Q: What does transition-state theory on r2SCAN+rVV10 give for the reaction [C2H3O2]* + HfI4 → I* + [C2H3O2]HfI3* at a full inhibitor layer of acetic acid (bound by AcOH → C2H3O2* + ½ H2; 6.7 per nm²) on Cu (111), bare (1.48 nm² surface unit cell, gas-phase pressure of 10 Pa) (remark: not checked against measurements; a product has no bond to the surface, and might desorb; the product can fall back, so it assumes a further step that takes 1 s; the top may be a constrained point on the way into the layer; with estimated vibrations)?
A: The log10 of the net rate per site in s⁻¹, ignoring competing reactions (150 °C) is 1.0, the log10 of the net rate per site in s⁻¹, ignoring competing reactions (250 °C) is 0.8 and the log10 of the net rate per site in s⁻¹, ignoring competing reactions (350 °C) is -0.2.

Task: estimate the transition-state theory on ωB97M-V//r2SCAN+rVV10 result for the reaction Cl* + SiMe3(NMe2) → NMe2* + SiMe3Cl (SiMe3(NMe2) = (dimethylamino)trimethylsilane) on SiO2(101) (α-cristobalite, 4.9 surface Cl/nm²) (1.63 nm² surface unit cell, gas-phase pressure of 10 Pa) (remark: r2SCAN+rVV10 missed its lab check on sticking probabilities).
Answer: log10 of the net rate per site in s⁻¹, ignoring competing reactions (150 °C) -18.3, log10 of the net rate per site in s⁻¹, ignoring competing reactions (250 °C) -15.4, log10 of the net rate per site in s⁻¹, ignoring competing reactions (350 °C) -13.5 and log10 of the net rate per site in s⁻¹, ignoring competing reactions (450 °C) -12.0

Q: What does r2SCAN+rVV10 give for the reaction Ga(CH3)3(g) → Ga(CH3)2* + CH3* (dissociative adsorption; Ga(CH3)2 goes to the N atom and CH3 to the Ga atom) at two bonded surface atoms (bare Ga and bare N) on clean GaN(10-10) with one In atom substituted at the nearest same-type surface site not bonded to the reaction site (1.32 nm² surface cell) (remark: this method missed its lab check on barriers)?
A: The activation barrier (from the adsorbed state) is 0.06 eV, the transition-state energy (relative to the separated reactants) is -1.68 eV and the reverse barrier is 0.85 eV.

Task: estimate the r²SCAN result for the Σ59 (7-13)[11-2] symmetric tilt grain boundary in fluorite NiSi2 (remark: not checked against measurements).
Answer: work of separation 1.82 J/m²